| crystal | space group | system | theory | remark | result |
|---|---|---|---|---|---|
| rutile (titanium(IV) oxide) | - | pair made of Ti-site Ga and an O vacancy, spin-1/2 center with charge 0 and roughly C1 symmetry | r2SCAN on HSE06 geometries | the defect's images may have set the spin's place | summed spin population Σρ(Ga) 0.00 electrons; summed spin population Σρ(O) 0.01 electrons; summed spin population Σρ(Ti) 0.98 electrons |
| rutile GeO2 | P42/mnm | Ga on Ge's site next to Si on Ge's site, charge +1, spin 1, about Cs symmetry | hybrid DFT (HSE06) | - | summed spin population Σρ(Ga) -0.01 electrons; summed spin population Σρ(Ge) -0.03 electrons; summed spin population Σρ(O) 2.05 electrons; summed spin population Σρ(Si) -0.01 electrons |
| wurtzite gallium mononitride | - | pair made of Ga-site Mn and Li at an interstitial site, net charge +1, spin quantum number 2, approx. C1 local symmetry | DD-PBE0 on HSE06 geometries | - | summed spin population Σρ(Ga) 0.11 electrons; summed spin population Σρ(Li) 0.02 electrons; summed spin population Σρ(Mn) 3.74 electrons; summed spin population Σρ(N) 0.13 electrons |
| zinc-blende gallium monophosphide | F-43m | pair made of P-site Te and H at an interstitial site, q = +1, S = 1/2, approximate Cs symmetry | r2SCAN on HSE06 geometries | this charge is never the stable one | summed spin population Σρ(Ga) 0.46 electrons; summed spin population Σρ(H) 0.20 electrons; summed spin population Σρ(P) 0.33 electrons; summed spin population Σρ(Te) 0.01 electrons |
| diamond-cubic germanium | - | Ga-vacancy complex, experimental lattice parameters, q = 0, S = 1/2, approximately Cs symmetry | r2SCAN on HSE06 geometries | sensitive to the k-mesh | summed spin population Σρ(Ga) 0.00 electrons; summed spin population Σρ(Ge) 1.00 electrons |
| monoclinic gallium sesquioxide | - | pair made of Ga-site Si and Ga-site Ti, defect charge +1, electron spin 1/2, sites Ga (CN 4, ⟨Ga–O⟩ = 1.84 Å) and Ga (CN 6, ⟨Ga–O⟩ = 2.00 Å), point symmetry close to Cs | hybrid DFT (HSE06) | - | summed spin population Σρ(Ga) 0.02 electrons; summed spin population Σρ(O) 0.08 electrons; summed spin population Σρ(Si) 0.00 electrons; summed spin population Σρ(Ti) 0.90 electrons |
| diamond cubic elemental silicon | Fd-3m | pair made of Ga on a lattice site and Pt on a lattice site, q = 0, S = 1/2, approximate Cs symmetry | PBEsol on HSE06 geometries | - | summed spin population Σρ(Ga) 0.02 electrons; summed spin population Σρ(Pt) 0.17 electrons; summed spin population Σρ(Si) 0.81 electrons |